Calculated properties

Within PBEsol ΔSCF on r2SCAN+rVV10 geometries, a surface F atom (bonded to 2 Al; 0.5 Å below the adsorbate-free surface's top heavy atom) beside reacted CF2 (split into C (on Al and N) and 2 × F (on Al)) on (0001) surface of AlN with three fluorine atoms for every four outermost aluminum atoms (at a coverage of 1.00/nm²) (remark: its lab check passed, but had no case like this; the slab has an unscreened polarization field; the slab's own field lowers the top's lines by roughly 0.55 eV against the substrate's; other products may be lower) is found to have a core-level F 1s binding energy (from the vacuum level of the adsorbate-free surface, calibrated to one measured line) of 692.14 eV.
An added F atom (bonded to 2 Al at 1.76 to 1.98 Å with an angle of 113°; 4.2 Å into the amorphous Al2O3 from the interface) at an O vacancy with added 2 F (charge 0; 5.6 Å into the amorphous Al2O3 from the interface) in a stack of amorphous Al2O3 on an amorphous InGaZnO4 substrate was studied in PBEsol ΔSCF on HSE06 geometries (remark: atoms' shifts narrowly missed their lab check; one small model of the interface), where its core-level F 1s binding energy (on a scale that puts the mean O 1s line of the amorphous Al2O3 at 531 eV, calibrated to one measured line of each element) equals 685.81 eV.
A surface F atom (bonded to Al, and to Mg of the adsorbate; 0.2 Å above the adsorbate-free surface's top heavy atom; one of 2 alike) beside intact adsorbed MgCp2 on amorphous Al2O3 with 7.2 F atoms/nm² (at a coverage of 0.90/nm²) was studied in PBEsol ΔSCF on r2SCAN+rVV10 geometries (remark: its lab check passed, but had no case like this; one small patch, and a learned potential made the glass; the surface is metastable, as it has a lower form; partly dissociated, with a bond stretched by over 18%; a bond of the surface opens), where its core-level F 1s binding energy (from the vacuum level of the adsorbate-free surface, calibrated to one measured line) equals 692.85 eV.
Within HSE06 ΔSCF on r2SCAN+rVV10 geometries, an F atom (bonded to Si of the surface; one of 3 alike) of reacted ClF3 (split into Cl (on Si) and 3 × F (on Si)) on H-terminated Si(110) (one H per top-layer Si atom) (at a coverage of 0.80/nm²) (remark: other products may be lower) is found to have a core-level F 1s binding energy (from the vacuum level of the adsorbate-free surface, calibrated to one measured line) of 691.15 eV.
An F atom (bonded to B, and to Hf of the surface; one of 2 alike) of intact adsorbed BF3 on amorphous HfO2 with 6.7 F atoms/nm² (at a coverage of 0.84/nm²) was studied in HSE06 ΔSCF on r2SCAN+rVV10 geometries (remark: its lab check passed, but had no case like this; one small patch, and a learned potential made the glass; the surface is metastable, as it has a lower form), where its core-level F 1s binding energy (from the vacuum level of the adsorbate-free surface, calibrated to one measured line) equals 691.89 eV.
Within HSE06 ΔSCF, an added F atom (bonded to 1 Si at 1.68 Å; 2.4 Å into the amorphous SiO2 from the interface at the Si face (0001) of 4H-SiC) at a regular C-C bond with added 2 F (charge -2; 0.2 Å into the amorphous SiO2 from the interface at the Si face (0001) of 4H-SiC) in a stack of model 4 of SiO2 on polar 4H-SiC surfaces (remark: atoms' shifts narrowly missed their lab check; one small model of the interface; the passivant doesn't stay bonded at the defect) is found to have a core-level F 1s binding energy (from the valence band maximum of 4H-SiC, calibrated to one measured line) of 681.19 eV.
An F atom (bonded to 2 W of the surface; one of 2 alike) of the adsorbed product of the step WF5* → WF4* + F* (earlier: WF6 dissociates at its bond to F) on bare W(110) surface (at a coverage of 0.88/nm²) was studied in RPBE ΔSCF on r2SCAN+rVV10 geometries (remark: its lab check passed, but had no case like this; the product may have lower forms), where its core-level F 1s binding energy (from the Fermi level, calibrated to one measured line) equals 684.47 eV.
An added F atom (bonded to 1 Si at 1.62 Å; 0.2 Å into the Si from the interface) at an N vacancy with added 2 F (charge 0; spin moment 1 μB; at the interface) in a stack of Si3N4 on (001) silicon was studied in r2SCAN ΔSCF on HSE06 geometries (remark: atoms' shifts narrowly missed their lab check; one small model of the interface; the mean of any spin-split line), where its core-level F 1s binding energy (from the valence band maximum of Si, calibrated to one measured line) equals 685.24 eV.
An F atom (bonded to C) of intact adsorbed CF on clean (100) surface of TiN (at a coverage of 0.86/nm²) was studied in r2SCAN ΔSCF on r2SCAN+rVV10 geometries (remark: its lab check passed, but had no case like this; at best metastable, as a reacted form is lower), where its core-level F 1s binding energy (from the Fermi level, calibrated to one measured line) equals 685.53 eV.
An F atom (bonded to W, and to Co of the surface; F-W 1.94 Å, F-surface Co 2.14 Å; one of 2 alike) of intact adsorbed WF6 on bare Co(0001) surface (at a coverage of 1.19/nm²) was studied in r2SCAN ΔSCF on r2SCAN+rVV10 geometries (remark: its lab check passed, but had no case like this; partly dissociated, with a bond stretched by over 18%), where its core-level F 1s binding energy (from the Fermi level, calibrated to one measured line) equals 684.30 eV.
An F atom (bonded to 3 La of the surface; F-surface La 2.45 to 2.60 Å; one of 2 alike) of reacted NF3 (split into NO (with O from the slab, on La and O) and 3 × F (on La)) on clean hexagonal La2O3(0001) (at a coverage of 0.83/nm²) was studied in r2SCAN ΔSCF on r2SCAN+rVV10 geometries (remark: its lab check passed, but had no case like this; other products may be lower; a little less sure, as it converged slowly), where its core-level F 1s binding energy (from the vacuum level of the adsorbate-free surface, calibrated to one measured line) equals 688.09 eV.
Within r2SCAN ΔSCF on HSE06 geometries, an added F atom (bonded to 1 Si at 1.60 Å; 0.4 Å into the amorphous SiO2 from the Si0.5Ge0.5/SiO2 interface at the channel's upper face) at a Si dangling bond (backed by one Ge, one O and one Si) with added F (charge 0; 0.2 Å into the Si0.5Ge0.5 from the Si0.5Ge0.5/SiO2 interface at the channel's upper face) in a stack of HfO2/SiO2 on strained Si0.5Ge0.5(001) with the in-plane lattice constant of Si (remark: atoms' shifts narrowly missed their lab check; one small model of the interface; the alloy is an ordered stand-in) is found to have a core-level F 1s binding energy (from the valence band maximum of Si0.5Ge0.5, calibrated to one measured line) of 685.99 eV.
Within PBEsol ΔSCF on r2SCAN geometries, an added F atom (bonded to 3 Ti at 2.04 to 2.47 Å and 1 Hf at 2.69 Å; 0.6 Å outside the electrode's outer plane) at interstitial F (0.6 Å outside the electrode's outer plane) in a stack of TiN(001)/m-HfO2(010)/TiN(001) stack with 7.5 extra O atoms per nm² (remark: atoms' shifts narrowly missed their lab check; one small model of the interface; includes a wider rearrangement of the stack; atoms move off their sites; the oxide's binding energies are probably too high) is found to have a core-level F 1s binding energy (from the Fermi level, calibrated to one measured line) of 684.96 eV.
Within r2SCAN ΔSCF on r2SCAN+rVV10 geometries, an F atom (in a molecule with no bond to the surface; bonded to I; F-I 1.89 Å; one of 4 alike) of intact adsorbed IF5 on α-cristobalite SiO2(101) slab with single (Q3) silanols at a coverage of 4.9 nm⁻² (at a coverage of 0.61/nm²) (remark: its lab check passed, but had no case like this) is found to have a core-level F 1s binding energy (from the vacuum level of the adsorbate-free surface, calibrated to one measured line) of 691.65 eV.
Within r2SCAN ΔSCF on HSE06 geometries, an added F atom (bonded to 1 Si at 1.57 Å; 5.7 Å into the amorphous SiO2 from the interface) at an O vacancy with added F (charge +1; 5.7 Å into the amorphous SiO2 from the interface) in a stack of amorphous SiO2 on an amorphous InGaZnO4 substrate (remark: atoms' shifts narrowly missed their lab check; one small model of the interface) is found to have a core-level F 1s binding energy (from the valence band maximum of amorphous InGaZnO4, calibrated to one measured line) of 684.74 eV.
Within r2SCAN ΔSCF on r2SCAN+rVV10 geometries, an F atom (in CHF2; bonded to C; one of 2 alike) of reacted CF2 (turned into CHF2 (with H from the slab, on O)) on 4H-SiC(0001), with one OH on each top Si atom (coverage 1.02 per nm²) (remark: an idealized termination; other products may be lower) is found to have a core-level F 1s binding energy (from the vacuum level of the adsorbate-free surface, calibrated to one measured line) of 691.86 eV.
An added F atom (bonded to 1 Hf at 1.94 Å; 0.1 Å into the monolayer WSe2 from the interface) at a Se vacancy with added 2 F (charge 0; 1.3 Å into the monolayer WSe2 from the interface) in a stack of amorphous HfO2 on single-layer WSe2 was studied in HSE06 ΔSCF on HSE06+D3(BJ) geometries (remark: atoms' shifts narrowly missed their lab check; one small model of the interface), where its core-level F 1s binding energy (from the valence band maximum of monolayer WSe2, calibrated to one measured line) equals 683.10 eV.
An F atom (bonded to Mo; 3.0 Å above the adsorbate-free surface's top heavy atom) of intact adsorbed MoF6 on CoSi2(111) (bare, Si-Co-Si termination) (at a coverage of 0.91/nm²) was studied in r2SCAN ΔSCF on r2SCAN+rVV10 geometries (remark: its lab check passed, but had no case like this; partly dissociated, with a bond stretched by over 18%; at best metastable, as a reacted form is lower), where its core-level F 1s binding energy (from the Fermi level, calibrated to one measured line) equals 683.51 eV.
An F atom (bonded to W; F-W 1.87 Å) of intact adsorbed WF6 on bare Al(111) surface (at a coverage of 0.91/nm²) was studied in RPBE ΔSCF on r2SCAN+rVV10 geometries (remark: its lab check passed, but had no case like this; partly dissociated, with a bond stretched by over 18%; at best metastable, as a reacted form is lower), where its core-level F 1s binding energy (from the Fermi level, calibrated to one measured line) equals 684.10 eV.
An F atom (bonded to 2 Ga of the surface) of reacted SiF4 (split into F3Si (on Ga and O) and F (on Ga)) on clean (010) surface of β-Ga2O3 (at a coverage of 0.73/nm²) was studied in HSE06 ΔSCF on r2SCAN+rVV10 geometries (remark: its lab check passed, but had no case like this; the surface is metastable, as it has a lower form; other products may be lower), where its core-level F 1s binding energy (from the vacuum level of the adsorbate-free surface, calibrated to one measured line) equals 691.38 eV.
Within PBEsol ΔSCF on r2SCAN+rVV10 geometries, an F atom (bonded to Ga of the surface; one of 2 alike) of reacted SF6 (split into F3S (with no bond to the surface) and 3 × F (on Ga)) on clean (110) surface of GaAs (at a coverage of 0.74/nm²) (remark: its lab check passed, but had no case like this; other products may be lower) is found to have a core-level F 1s binding energy (from the vacuum level of the adsorbate-free surface, calibrated to one measured line) of 689.43 eV.
Within HSE06 ΔSCF on r2SCAN+rVV10 geometries, an F atom (in F5W; bonded to W; F-W 1.83 Å; one of 2 alike) of reacted WF6 (split into F5W (on In and O) and F (on In)) on clean bixbyite In2O3(111) surface (at a coverage of 0.56/nm²) (remark: its lab check passed, but had no case like this; other products may be lower; less sure, as electrons probably drifted into a level that the hole pulls down) is found to have a core-level F 1s binding energy (from the vacuum level of the adsorbate-free surface, calibrated to one measured line) of 691.66 eV.
Within r2SCAN ΔSCF on r2SCAN+rVV10 geometries, an F atom (in C5HF6O2; bonded to C; one of 6 alike) of reacted hexafluoroacetylacetone (enol) (split into C5HF6O2 (on Zn) and H (on O)) on fluorinated wurtzite-phase ZnO(10-10) carrying 11.9 F/nm² (at a coverage of 0.75/nm²) (remark: its lab check passed, but had no case like this; the surface is metastable, as it has a lower form; other products may be lower) is found to have a core-level F 1s binding energy (from the vacuum level of the adsorbate-free surface, calibrated to one measured line) of 693.97 eV.
An F atom (bonded to Hf; one of 4 alike) of intact adsorbed HfF4 on β-Si3N4(0001) with 6.0 F and 6.0 NH per nm² (at a coverage of 0.67/nm²) was studied in r2SCAN ΔSCF on r2SCAN+rVV10 geometries (remark: its lab check passed, but had no case like this), where its core-level F 1s binding energy (from the vacuum level of the adsorbate-free surface, calibrated to one measured line) equals 691.00 eV.
Within PBEsol ΔSCF on r2SCAN+rVV10 geometries, an F atom (in F5Mo; bonded to Mo; F-Mo 1.86 Å) of reacted MoF6 (split into F5Mo (on O and Y) and F (on Y)) on clean bixbyite Y2O3(111) surface (at a coverage of 0.52/nm²) (remark: its lab check passed, but had no case like this; other products may be lower; less sure, as electrons probably drifted into a level that the hole pulls down) is found to have a core-level F 1s binding energy (from the vacuum level of the adsorbate-free surface, calibrated to one measured line) of 689.60 eV.
An added F atom (bonded to 1 Al at 1.91 Å and 1 Ta at 2.21 Å with an angle of 173°; 2.1 Å into the amorphous Al2O3 from the electrode's outer plane) at F on O's site (2.1 Å into the amorphous Al2O3 from the electrode's outer plane) in a stack of metal-insulator-metal stack (amorphous Al2O3, TaN(001) electrodes, O excess of 4.8 atoms/nm²) was studied in PBEsol ΔSCF on r2SCAN geometries (remark: atoms' shifts narrowly missed their lab check; one small model of the interface; the stack has a lower, rebuilt form; the oxide's binding energies are probably too high), where its core-level F 1s binding energy (from the Fermi level, calibrated to one measured line) equals 686.24 eV.
Within PBEsol ΔSCF on r2SCAN geometries, an added F atom (bonded to 2 Hf at 2.04 to 2.23 Å and 1 Ti at 2.25 Å; 2.1 Å into the amorphous HfO2 from the electrode's outer plane) at F on O's site (2.1 Å into the amorphous HfO2 from the electrode's outer plane) in a stack of MIM capacitor with TiN(001) electrodes, amorphous HfO2 and amorphous SiO2 dielectrics and 1.7 added O per nm² (remark: atoms' shifts narrowly missed their lab check; one small model of the interface; the stack has a lower, rebuilt form; the oxide's binding energies are probably too high) is found to have a core-level F 1s binding energy (from the Fermi level, calibrated to one measured line) of 686.85 eV.